Calculated properties

cubic BAs [F-43m], Be–Be defect pair (Be_B–Be_B) by DFT-r2SCAN => (−/2−) thermodynamic transition level above the valence band edge 0.34 eV
ScRh2Al(110) [Fm-3m], top layer ScRh2Al, then ScRh2Al by DFT-r2SCAN => surface formation energy 2.0 J m⁻²